When undoped Al2O3 (θ, C2/m) is measured, the band gap is 7.4 eV. At the DFT (LDA) level, the point defect Au_Al (6-fold site) in theta-Al2O3 (1 in 12) shows a theoretical largest energy gap near the Fermi level of 2.073 eV and a theoretical electronic gap between occupied and empty levels of 1.448 eV.